La2RhSe in R-3m, (11-20) surface, 6.2 Å film by r2SCAN (remark: doubtful: the average over energy may be far from the value at the Fermi level itself, and can even change the other way) -> DOS within ~0.2 eV of E_F 0.743 states/eV per atom